Relaxed structures from a DFT study of Sn substituting for Al at the Σ3 (111)[1-10] symmetric tilt grain boundary in CsCl-type IrAl

They can include metastable forms and reference structures, such as a clean host or a free molecule. Learned potentials proposed many of the starting structures, and made any amorphous part.

A periodic cell (Al63Ir64Sn), relaxed in r2SCAN:
128
Lattice="11.9744 0 0 0 11.9744 0 0 0 11.9744" pbc="T T T"
Ir 5.989 5.99 -0.001
Ir 8.977 5.99 -0.001
Ir 5.989 8.978 -0.001
Ir 8.977 8.978 -0.001
Sn 1.496 1.497 1.497
Al 4.53 1.497 1.497
Al 7.483 1.497 1.497
Al 10.436 1.497 1.497
Al 1.496 4.531 1.497
Al 4.5 4.502 1.497
Al 7.483 4.493 1.497
Al 10.466 4.501 1.497
Al 1.496 7.484 1.497
Al 4.492 7.484 1.497
Al 7.483 7.484 1.497
Al 10.474 7.484 1.497
Al 1.496 10.437 1.497
Al 4.5 10.466 1.497
Al 7.483 10.475 1.497
Al 10.466 10.466 1.497
Ir 3.025 3.025 3.026
Ir 5.993 2.997 2.998
Ir 8.973 2.997 2.997
Ir 11.941 3.025 3.026
Ir 2.996 5.994 2.998
Ir 5.989 5.99 2.995
Ir 8.977 5.99 2.995
Ir 11.97 5.994 2.997
Ir 2.996 8.974 2.998
Ir 5.989 8.978 2.995
Ir 8.977 8.978 2.995
Ir 11.97 8.974 2.997
Ir 3.025 11.943 3.026
Ir 11.942 11.942 3.026
Ir 5.993 11.971 2.997
Ir 8.973 11.971 2.997
Al 1.496 1.497 4.531
Al 4.501 1.497 4.502
Al 7.483 1.497 4.493
Al 10.465 1.497 4.502
Al 1.496 4.501 4.502
Al 4.502 4.503 4.503
Al 7.483 4.493 4.494
Al 10.464 4.503 4.503
Al 1.496 7.484 4.493
Al 4.492 7.484 4.494
Al 7.483 7.484 4.492
Al 10.474 7.484 4.494
Al 1.496 10.466 4.502
Al 4.502 10.465 4.503
Al 7.483 10.474 4.494
Al 10.464 10.465 4.503
Ir 2.996 2.997 5.994
Ir 5.989 2.995 5.99
Ir 8.977 2.995 5.99
Ir 11.97 2.997 5.994
Ir 2.994 5.99 5.99
Ir 5.989 5.99 5.99
Ir 8.977 5.99 5.99
Ir 11.972 5.99 5.99
Ir 2.994 8.978 5.99
Ir 5.989 8.978 5.99
Ir 8.977 8.978 5.99
Ir 11.972 8.978 5.99
Ir 2.996 11.971 5.994
Ir 5.989 11.973 5.99
Ir 8.977 11.973 5.99
Ir 11.97 11.971 5.994
Al 1.496 1.497 7.484
Al 4.492 1.497 7.484
Al 7.483 1.497 7.484
Al 10.475 1.497 7.484
Al 1.496 4.493 7.484
Al 4.492 4.494 7.484
Al 7.483 4.492 7.485
Al 10.474 4.493 7.484
Al 1.496 7.484 7.484
Al 4.491 7.484 7.485
Al 7.483 7.484 7.484
Al 10.475 7.484 7.484
Al 1.496 10.475 7.485
Al 4.492 10.474 7.485
Al 7.483 10.476 7.484
Al 10.474 10.474 7.484
Ir 2.996 2.997 8.975
Ir 5.989 2.995 8.979
Ir 8.977 2.995 8.979
Ir 11.97 2.997 8.975
Ir 2.994 5.99 8.979
Ir 5.989 5.99 8.979
Ir 8.977 5.99 8.979
Ir 11.972 5.99 8.979
Ir 2.994 8.978 8.979
Ir 5.989 8.978 8.979
Ir 8.977 8.978 8.979
Ir 11.972 8.978 8.979
Ir 2.996 11.971 8.975
Ir 5.989 11.973 8.979
Ir 8.977 11.973 8.979
Ir 11.97 11.971 8.975
Al 1.496 1.497 10.438
Al 4.501 1.497 10.467
Al 7.483 1.497 10.476
Al 10.465 1.497 10.467
Al 1.496 4.502 10.467
Al 4.502 4.503 10.466
Al 7.483 4.493 10.475
Al 10.464 4.503 10.466
Al 1.496 7.484 10.476
Al 4.492 7.484 10.475
Al 7.483 7.484 10.477
Al 10.474 7.484 10.475
Al 1.496 10.466 10.467
Al 4.502 10.465 10.466
Al 7.483 10.474 10.475
Al 10.464 10.465 10.466
Ir 3.025 3.025 11.943
Ir 11.941 3.025 11.943
Ir 3.025 11.943 11.943
Ir 11.942 11.943 11.943
Ir 5.993 2.997 11.972
Ir 8.973 2.997 11.972
Ir 2.996 5.994 11.972
Ir 11.97 5.994 11.972
Ir 2.996 8.974 11.972
Ir 11.97 8.974 11.972
Ir 5.993 11.971 11.972
Ir 8.973 11.971 11.972

A periodic cell (Al63Ir64Sn), relaxed in r2SCAN with the first 20 atoms held:
128
Lattice="8.4672 0 0 4.2336 7.3328 0 0 0 28.9184" pbc="T T T"
Al 3.175 0.611 0
Al 7.409 0.611 0
Al 5.292 4.277 0
Al 9.526 4.277 0
Ir 3.175 3.055 1.289
Ir 7.409 3.055 1.289
Ir 5.292 6.722 1.289
Ir 9.526 6.722 1.289
Al 1.058 1.833 1.959
Al 5.292 1.833 1.959
Al 3.175 5.5 1.959
Al 7.409 5.5 1.959
Al 1.058 1.833 26.959
Al 5.292 1.833 26.959
Al 3.175 5.5 26.959
Al 7.409 5.5 26.959
Ir 3.175 3.055 27.63
Ir 7.409 3.055 27.63
Ir 5.292 6.722 27.63
Ir 9.526 6.722 27.63
Ir 3.175 0.611 2.962
Ir 7.409 0.611 2.962
Ir 5.292 4.278 2.961
Ir 9.525 4.278 2.962
Al 3.175 3.056 3.777
Al 7.409 3.056 3.778
Al 5.292 6.723 3.778
Al 9.526 6.723 3.778
Ir 1.059 1.834 4.651
Ir 5.292 1.834 4.651
Ir 3.175 5.501 4.651
Ir 7.409 5.501 4.651
Al 3.176 0.612 5.478
Al 7.409 0.613 5.479
Al 5.293 4.279 5.478
Al 9.526 4.279 5.478
Ir 3.176 3.057 6.361
Ir 7.41 3.058 6.363
Ir 5.293 6.724 6.363
Ir 9.526 6.724 6.363
Al 1.059 1.835 7.212
Al 5.294 1.835 7.212
Al 3.177 5.503 7.212
Al 7.41 5.502 7.214
Ir 3.177 0.614 8.063
Ir 7.41 0.614 8.065
Ir 5.294 4.28 8.063
Ir 9.527 4.28 8.063
Al 3.177 3.059 8.937
Al 7.411 3.058 8.949
Al 5.294 6.725 8.949
Al 9.528 6.725 8.949
Ir 5.297 1.835 9.773
Ir 9.526 1.835 9.773
Ir 7.411 5.503 9.778
Ir 11.645 5.506 9.773
Al 3.178 0.612 10.649
Al 5.297 4.283 10.649
Al 9.526 4.282 10.649
Al 7.412 0.615 10.661
Ir 3.179 3.059 11.437
Ir 7.412 3.058 11.468
Ir 5.294 6.726 11.468
Ir 9.53 6.726 11.468
Al 5.311 1.827 12.452
Al 9.512 1.827 12.453
Al 7.412 5.503 12.488
Al 11.645 5.522 12.452
Ir 3.178 0.6 13.134
Ir 5.309 4.289 13.135
Ir 9.516 4.288 13.134
Ir 7.412 0.615 13.169
Sn 3.181 3.059 14.459
Al 7.419 3.084 14.459
Al 5.321 6.717 14.459
Al 9.515 6.716 14.459
Ir 7.415 0.613 15.749
Ir 3.181 0.599 15.784
Ir 5.311 4.288 15.784
Ir 9.519 4.287 15.784
Al 7.414 5.502 16.431
Al 5.314 1.826 16.466
Al 9.514 1.826 16.465
Al 11.647 5.521 16.466
Ir 3.182 3.058 17.482
Ir 7.415 3.057 17.45
Ir 5.297 6.725 17.45
Ir 9.533 6.725 17.45
Al 3.181 0.611 18.27
Al 7.414 0.613 18.258
Al 5.3 4.281 18.27
Al 9.529 4.281 18.27
Ir 1.061 1.834 19.145
Ir 5.3 1.834 19.145
Ir 3.18 5.504 19.145
Ir 7.414 5.502 19.141
Al 3.18 3.057 19.981
Al 7.414 3.057 19.97
Al 5.297 6.724 19.969
Al 9.531 6.724 19.969
Ir 3.179 0.612 20.855
Ir 7.413 0.613 20.854
Ir 5.296 4.279 20.855
Ir 9.529 4.279 20.855
Al 1.061 1.834 21.707
Al 5.296 1.834 21.707
Al 3.179 5.502 21.707
Al 7.412 5.501 21.705
Ir 3.178 3.056 22.558
Ir 7.412 3.057 22.555
Ir 5.295 6.723 22.555
Ir 9.528 6.723 22.555
Al 3.178 0.612 23.441
Al 7.411 0.612 23.439
Al 5.295 4.278 23.441
Al 9.528 4.278 23.441
Ir 1.06 1.834 24.268
Ir 5.294 1.834 24.268
Ir 3.177 5.5 24.268
Ir 7.41 5.5 24.268
Al 3.176 3.056 25.142
Al 7.41 3.056 25.141
Al 5.293 6.722 25.141
Al 9.527 6.722 25.14
Ir 3.176 0.611 25.957
Ir 7.409 0.611 25.956
Ir 5.293 4.278 25.957
Ir 9.526 4.278 25.957

A periodic cell (Al63Ir64Sn), relaxed in r2SCAN with the first 20 atoms held:
128
Lattice="8.4672 0 0 4.2336 7.3328 0 0 0 28.9184" pbc="T T T"
Al 3.175 0.611 0
Al 7.409 0.611 0
Al 5.292 4.277 0
Al 9.526 4.277 0
Ir 3.175 3.055 1.289
Ir 7.409 3.055 1.289
Ir 5.292 6.722 1.289
Ir 9.526 6.722 1.289
Al 1.058 1.833 1.959
Al 5.292 1.833 1.959
Al 3.175 5.5 1.959
Al 7.409 5.5 1.959
Al 1.058 1.833 26.959
Al 5.292 1.833 26.959
Al 3.175 5.5 26.959
Al 7.409 5.5 26.959
Ir 3.175 3.055 27.63
Ir 7.409 3.055 27.63
Ir 5.292 6.722 27.63
Ir 9.526 6.722 27.63
Ir 3.175 0.611 2.962
Ir 7.409 0.611 2.963
Ir 5.292 4.278 2.963
Ir 9.525 4.278 2.962
Al 3.175 3.056 3.779
Al 7.41 3.056 3.779
Al 5.293 6.723 3.779
Al 9.526 6.723 3.779
Ir 1.059 1.834 4.653
Ir 5.293 1.834 4.652
Ir 3.176 5.5 4.652
Ir 7.41 5.501 4.652
Al 3.176 0.613 5.48
Al 7.41 0.613 5.48
Al 5.293 4.279 5.48
Al 9.527 4.279 5.48
Ir 3.176 3.056 6.364
Ir 7.412 3.056 6.364
Ir 5.294 6.725 6.364
Ir 9.527 6.724 6.364
Al 1.061 1.835 7.221
Al 5.294 1.837 7.214
Al 3.178 5.501 7.214
Al 7.41 5.501 7.214
Ir 3.179 0.613 8.066
Ir 7.41 0.613 8.066
Ir 5.295 4.28 8.063
Ir 9.528 4.282 8.066
Al 3.178 3.058 8.946
Al 7.413 3.058 8.946
Al 5.295 6.725 8.946
Al 9.529 6.724 8.949
Ir 1.062 1.836 9.778
Ir 5.295 1.838 9.774
Ir 3.18 5.501 9.774
Ir 7.41 5.501 9.774
Al 3.191 0.607 10.655
Al 7.4 0.607 10.655
Al 5.296 4.28 10.655
Al 9.529 4.295 10.655
Ir 3.197 3.069 11.458
Ir 7.396 3.069 11.457
Ir 5.296 6.705 11.457
Ir 9.53 6.725 11.453
Al 5.296 1.847 12.483
Al 3.188 5.497 12.483
Al 7.403 5.497 12.483
Sn 1.062 1.836 12.713
Ir 3.266 0.565 13.17
Ir 7.327 0.565 13.17
Ir 5.296 4.281 13.162
Ir 9.53 4.38 13.17
Al 9.534 6.727 14.5
Al 3.264 3.107 14.569
Al 7.337 3.11 14.571
Al 5.303 6.633 14.571
Ir 3.167 0.622 15.768
Ir 7.428 0.622 15.767
Ir 5.298 4.281 15.795
Ir 9.531 4.265 15.768
Al 5.297 1.825 16.445
Al 7.424 5.508 16.446
Al 11.638 5.508 16.445
Al 1.063 1.835 16.456
Ir 9.531 6.725 17.44
Ir 3.181 3.059 17.451
Ir 7.414 3.059 17.452
Ir 5.298 6.724 17.452
Al 3.178 0.615 18.262
Al 7.416 0.615 18.261
Al 5.297 4.28 18.276
Al 9.531 4.278 18.262
Ir 1.063 1.835 19.142
Ir 5.296 1.833 19.139
Ir 3.177 5.503 19.139
Ir 7.416 5.503 19.139
Al 3.179 3.057 19.97
Al 7.413 3.057 19.97
Al 5.296 6.724 19.97
Al 9.53 6.724 19.967
Ir 3.179 0.613 20.852
Ir 7.412 0.613 20.852
Ir 5.295 4.279 20.854
Ir 9.529 4.28 20.852
Al 1.061 1.835 21.704
Al 5.295 1.834 21.703
Al 3.177 5.502 21.703
Al 7.413 5.502 21.704
Ir 3.178 3.057 22.554
Ir 7.411 3.057 22.554
Ir 5.294 6.723 22.554
Ir 9.528 6.723 22.554
Al 3.177 0.612 23.438
Al 7.411 0.612 23.438
Al 5.294 4.278 23.44
Al 9.527 4.279 23.438
Ir 1.06 1.834 24.266
Ir 5.293 1.834 24.266
Ir 3.176 5.5 24.266
Ir 7.41 5.5 24.267
Al 3.176 3.056 25.14
Al 7.41 3.056 25.14
Al 5.293 6.722 25.14
Al 9.527 6.722 25.14
Ir 3.175 0.611 25.956
Ir 7.409 0.611 25.956
Ir 5.292 4.278 25.957
Ir 9.526 4.277 25.956

A slab (Al63Ir64Sn), relaxed in r2SCAN with the first 20 atoms held:
128
Lattice="8.4672 0 0 4.2336 7.3328 0 0 0 40.12" pbc="T T F"
Al 5.289 1.839 17.598
Al 9.523 1.839 17.598
Al 7.406 5.506 17.598
Al 11.639 5.506 17.598
Ir 3.172 3.061 18.259
Ir 7.406 3.061 18.259
Ir 5.289 6.728 18.259
Ir 9.523 6.728 18.259
Al 3.172 0.617 19.563
Al 7.406 0.617 19.563
Al 5.289 4.283 19.563
Al 9.523 4.283 19.563
Ir 3.172 3.061 20.841
Ir 7.406 3.061 20.841
Ir 5.289 6.728 20.841
Ir 9.523 6.728 20.841
Al 5.289 1.839 21.519
Al 9.523 1.839 21.519
Al 7.406 5.506 21.519
Al 11.639 5.506 21.519
Ir 3.172 0.616 6.494
Ir 7.406 0.617 6.494
Ir 5.289 4.283 6.494
Ir 9.523 4.283 6.494
Al 5.289 1.837 7.07
Al 9.523 1.837 7.07
Al 7.406 5.504 7.07
Al 11.639 5.504 7.069
Ir 3.172 3.059 8.055
Ir 7.406 3.059 8.055
Ir 5.289 6.726 8.055
Ir 9.523 6.726 8.055
Al 3.172 0.615 8.882
Al 7.406 0.615 8.882
Al 5.289 4.281 8.882
Al 9.523 4.281 8.882
Ir 5.289 1.837 9.762
Ir 9.523 1.837 9.762
Ir 7.406 5.504 9.762
Ir 11.639 5.504 9.762
Al 3.172 3.059 10.567
Al 7.406 3.059 10.568
Al 5.289 6.725 10.567
Al 9.523 6.725 10.568
Ir 3.172 0.615 11.48
Ir 7.406 0.615 11.48
Ir 5.289 4.281 11.48
Ir 9.523 4.281 11.48
Al 5.289 1.837 12.322
Al 9.523 1.837 12.322
Al 7.406 5.503 12.322
Al 11.639 5.503 12.322
Ir 3.172 3.059 13.176
Ir 7.406 3.059 13.176
Ir 5.289 6.726 13.176
Ir 9.523 6.726 13.176
Al 3.172 0.616 14.061
Al 7.406 0.616 14.061
Al 5.289 4.282 14.061
Al 9.523 4.282 14.061
Ir 5.289 1.838 14.891
Ir 9.523 1.838 14.891
Ir 7.406 5.505 14.891
Ir 11.639 5.505 14.891
Al 3.172 3.06 15.764
Al 7.406 3.06 15.764
Al 5.289 6.727 15.764
Al 9.523 6.727 15.764
Ir 3.172 0.617 16.582
Ir 7.406 0.617 16.582
Ir 5.289 4.283 16.582
Ir 9.523 4.283 16.582
Ir 3.172 0.617 22.521
Ir 7.406 0.617 22.52
Ir 5.289 4.284 22.52
Ir 9.523 4.284 22.52
Al 3.172 3.06 23.339
Al 7.406 3.061 23.337
Al 5.29 6.727 23.337
Al 9.523 6.727 23.337
Ir 5.289 1.839 24.213
Ir 9.523 1.839 24.213
Ir 7.406 5.505 24.214
Ir 11.64 5.505 24.213
Al 3.172 0.617 25.045
Al 7.406 0.616 25.045
Al 5.289 4.282 25.045
Al 9.524 4.282 25.045
Ir 3.172 3.059 25.927
Ir 7.406 3.06 25.924
Ir 5.29 6.725 25.924
Ir 9.522 6.725 25.924
Al 5.289 1.837 26.785
Al 9.523 1.837 26.785
Al 7.406 5.503 26.79
Al 11.64 5.503 26.785
Ir 3.173 0.616 27.632
Ir 7.406 0.614 27.63
Ir 5.287 4.279 27.632
Ir 9.525 4.279 27.632
Al 3.173 3.058 28.525
Al 7.406 3.06 28.503
Al 5.292 6.723 28.503
Al 9.521 6.723 28.503
Ir 5.293 1.831 29.346
Ir 9.519 1.831 29.346
Ir 7.406 5.501 29.346
Ir 11.64 5.505 29.346
Al 3.173 0.617 30.255
Al 7.406 0.613 30.255
Al 5.286 4.277 30.254
Al 9.527 4.277 30.254
Ir 3.173 3.056 31.045
Ir 7.406 3.062 31.018
Ir 5.295 6.719 31.018
Ir 9.518 6.719 31.018
Al 5.291 1.836 32.102
Al 9.522 1.836 32.102
Al 11.64 5.504 32.102
Al 7.406 5.503 32.181
Ir 7.406 0.614 32.75
Ir 3.173 0.598 32.751
Ir 5.303 4.289 32.751
Ir 9.509 4.289 32.751
Al 7.406 3.045 33.602
Al 5.281 6.725 33.602
Al 9.531 6.725 33.602
Sn 3.173 3.055 33.958

A slab (Al63Ir64Sn), relaxed in r2SCAN with the first 20 atoms held:
128
Lattice="8.4672 0 0 4.2336 7.3328 0 0 0 40.12" pbc="T T F"
Al 5.289 1.839 17.598
Al 9.523 1.839 17.598
Al 7.406 5.506 17.598
Al 11.639 5.506 17.598
Ir 3.172 3.061 18.259
Ir 7.406 3.061 18.259
Ir 5.289 6.728 18.259
Ir 9.523 6.728 18.259
Al 3.172 0.617 19.563
Al 7.406 0.617 19.563
Al 5.289 4.283 19.563
Al 9.523 4.283 19.563
Ir 3.172 3.061 20.841
Ir 7.406 3.061 20.841
Ir 5.289 6.728 20.841
Ir 9.523 6.728 20.841
Al 5.289 1.839 21.519
Al 9.523 1.839 21.519
Al 7.406 5.506 21.519
Al 11.639 5.506 21.519
Sn 3.173 3.061 5.199
Ir 7.406 0.614 6.494
Ir 3.172 0.658 6.464
Ir 5.253 4.262 6.463
Ir 9.56 4.262 6.463
Al 7.406 5.504 6.997
Al 5.32 1.82 7.061
Al 9.493 1.821 7.061
Al 11.64 5.538 7.065
Ir 7.406 3.096 8.039
Ir 5.319 6.71 8.04
Ir 9.493 6.71 8.04
Ir 3.172 3.06 8.095
Al 3.172 0.614 8.883
Al 7.406 0.617 8.871
Al 5.291 4.283 8.882
Al 9.521 4.283 8.882
Ir 5.284 1.842 9.759
Ir 9.528 1.842 9.759
Ir 7.406 5.505 9.765
Ir 11.64 5.498 9.759
Al 3.172 3.06 10.605
Al 7.406 3.06 10.557
Al 5.289 6.727 10.558
Al 9.523 6.727 10.558
Ir 3.172 0.614 11.48
Ir 7.406 0.616 11.47
Ir 5.291 4.284 11.48
Ir 9.521 4.284 11.48
Al 5.292 1.837 12.321
Al 9.52 1.837 12.321
Al 7.406 5.505 12.32
Al 11.64 5.507 12.321
Ir 3.172 3.06 13.182
Ir 7.406 3.059 13.174
Ir 5.288 6.727 13.173
Ir 9.524 6.727 13.173
Al 3.172 0.615 14.061
Al 7.406 0.616 14.059
Al 5.29 4.283 14.062
Al 9.522 4.283 14.062
Ir 5.289 1.839 14.891
Ir 9.523 1.839 14.891
Ir 7.406 5.505 14.89
Ir 11.64 5.506 14.891
Al 3.172 3.061 15.767
Al 7.406 3.06 15.763
Al 5.289 6.727 15.763
Al 9.523 6.727 15.763
Ir 3.172 0.617 16.582
Ir 7.406 0.618 16.581
Ir 5.29 4.284 16.582
Ir 9.522 4.284 16.582
Ir 3.172 0.617 22.523
Ir 7.406 0.617 22.523
Ir 5.289 4.283 22.523
Ir 9.523 4.283 22.523
Al 3.172 3.06 23.343
Al 7.406 3.061 23.337
Al 5.289 6.726 23.337
Al 9.523 6.726 23.337
Ir 5.29 1.838 24.215
Ir 9.522 1.838 24.215
Ir 7.406 5.504 24.216
Ir 11.639 5.505 24.215
Al 3.172 0.618 25.047
Al 7.406 0.615 25.047
Al 5.287 4.28 25.046
Al 9.525 4.28 25.047
Ir 3.172 3.059 25.935
Ir 7.406 3.061 25.924
Ir 5.291 6.724 25.924
Ir 9.521 6.724 25.924
Al 5.287 1.837 26.788
Al 9.525 1.837 26.788
Al 7.406 5.503 26.795
Al 11.64 5.5 26.788
Ir 3.172 0.62 27.633
Ir 7.406 0.614 27.632
Ir 5.284 4.277 27.633
Ir 9.528 4.277 27.633
Al 7.406 3.061 28.497
Al 5.292 6.722 28.498
Al 9.52 6.722 28.498
Al 3.172 3.058 28.57
Ir 5.297 1.83 29.35
Ir 9.515 1.83 29.35
Ir 11.64 5.511 29.35
Ir 7.406 5.502 29.362
Al 3.172 0.618 30.24
Al 5.285 4.277 30.24
Al 9.527 4.277 30.24
Al 7.406 0.613 30.271
Ir 7.406 3.034 31.004
Ir 5.27 6.735 31.007
Ir 9.542 6.735 31.007
Ir 3.172 3.058 31.098
Al 1.081 1.851 32.126
Al 5.263 1.851 32.126
Al 3.172 5.471 32.127
Al 7.406 5.503 32.132
Ir 3.172 0.564 32.694
Ir 5.334 4.306 32.694
Ir 9.478 4.306 32.694
Ir 7.406 0.614 32.788
Al 7.406 3.061 33.574
Al 5.293 6.719 33.576
Al 9.519 6.719 33.576

A slab (Al63Ir64Sn), relaxed in r2SCAN with the first 20 atoms held:
128
Lattice="8.4672 0 0 4.2336 7.3328 0 0 0 40.12" pbc="T T F"
Al 5.289 1.839 17.598
Al 9.523 1.839 17.598
Al 7.406 5.506 17.598
Al 11.639 5.506 17.598
Ir 3.172 3.061 18.259
Ir 7.406 3.061 18.259
Ir 5.289 6.728 18.259
Ir 9.523 6.728 18.259
Al 3.172 0.617 19.563
Al 7.406 0.617 19.563
Al 5.289 4.283 19.563
Al 9.523 4.283 19.563
Ir 3.172 3.061 20.841
Ir 7.406 3.061 20.841
Ir 5.289 6.728 20.841
Ir 9.523 6.728 20.841
Al 5.289 1.839 21.519
Al 9.523 1.839 21.519
Al 7.406 5.506 21.519
Al 11.639 5.506 21.519
Sn 9.524 1.835 6.409
Ir 3.297 0.547 6.484
Ir 7.283 0.547 6.484
Ir 5.29 4.287 6.475
Ir 9.523 4.422 6.483
Al 5.29 1.867 7.107
Al 3.194 5.492 7.11
Al 7.385 5.492 7.11
Ir 3.162 3.054 8.045
Ir 7.418 3.054 8.045
Ir 5.29 6.74 8.047
Ir 9.524 6.727 8.104
Al 3.166 0.619 8.88
Al 7.413 0.619 8.88
Al 5.29 4.282 8.87
Al 9.524 4.276 8.879
Ir 5.29 1.847 9.77
Ir 9.523 1.839 9.752
Ir 3.18 5.501 9.77
Ir 7.4 5.501 9.77
Al 3.17 3.058 10.563
Al 7.409 3.058 10.564
Al 5.29 6.73 10.564
Al 9.523 6.727 10.584
Ir 3.176 0.615 11.48
Ir 7.404 0.615 11.48
Ir 5.29 4.283 11.483
Ir 9.523 4.286 11.48
Al 5.29 1.842 12.325
Al 9.523 1.839 12.301
Al 7.403 5.503 12.325
Al 11.643 5.503 12.325
Ir 3.17 3.059 13.177
Ir 7.409 3.059 13.177
Ir 5.29 6.73 13.177
Ir 9.523 6.727 13.181
Al 3.172 0.617 14.061
Al 7.407 0.617 14.061
Al 5.29 4.283 14.059
Al 9.523 4.282 14.061
Ir 5.29 1.839 14.893
Ir 9.523 1.839 14.888
Ir 7.406 5.505 14.893
Ir 11.64 5.505 14.893
Al 3.172 3.061 15.763
Al 7.407 3.061 15.763
Al 5.289 6.729 15.763
Al 9.523 6.727 15.765
Ir 3.172 0.618 16.582
Ir 7.407 0.618 16.582
Ir 5.289 4.284 16.582
Ir 9.523 4.284 16.583
Ir 3.172 0.617 22.522
Ir 7.406 0.617 22.522
Ir 5.289 4.283 22.521
Ir 9.523 4.283 22.521
Al 3.172 3.059 23.339
Al 7.406 3.059 23.339
Al 5.289 6.726 23.339
Al 9.523 6.726 23.339
Ir 5.289 1.837 24.214
Ir 9.523 1.837 24.214
Ir 7.406 5.504 24.214
Ir 11.639 5.504 24.214
Al 3.172 0.614 25.048
Al 7.406 0.614 25.048
Al 5.289 4.281 25.048
Al 9.523 4.281 25.048
Ir 3.172 3.058 25.925
Ir 7.406 3.058 25.925
Ir 5.289 6.724 25.925
Ir 9.523 6.724 25.925
Al 5.289 1.835 26.792
Al 9.522 1.835 26.792
Al 7.406 5.501 26.792
Al 11.639 5.501 26.792
Ir 3.172 0.612 27.633
Ir 7.406 0.612 27.633
Ir 5.289 4.278 27.633
Ir 9.522 4.278 27.633
Al 3.172 3.056 28.51
Al 7.406 3.056 28.51
Al 5.289 6.722 28.51
Al 9.522 6.722 28.51
Ir 5.289 1.833 29.348
Ir 9.522 1.833 29.348
Ir 7.406 5.499 29.348
Ir 11.639 5.499 29.348
Al 3.172 0.611 30.261
Al 7.406 0.611 30.261
Al 5.289 4.278 30.261
Al 9.522 4.277 30.261
Ir 3.172 3.055 31.019
Ir 7.406 3.055 31.019
Ir 5.289 6.721 31.019
Ir 9.522 6.721 31.019
Al 5.289 1.834 32.159
Al 9.522 1.834 32.159
Al 7.405 5.5 32.159
Al 11.639 5.5 32.159
Ir 3.172 0.612 32.75
Ir 7.405 0.613 32.75
Ir 5.289 4.279 32.75
Ir 9.522 4.279 32.749
Al 3.172 3.053 33.624
Al 7.406 3.053 33.625
Al 5.289 6.72 33.624
Al 9.523 6.72 33.624
